Calculated properties

CH2C(O)CHC(CH2)O adsorbed on Co(0001) by rev-vdW-DF2 => shortest C–Co bond length between adsorbate and surface 2.00 Å, shortest O–Co bond length between adsorbate and surface 2.02 Å, maximum C-C bond length within the adsorbate 1.46 Å, d(C–O) in the adsorbate 1.35 Å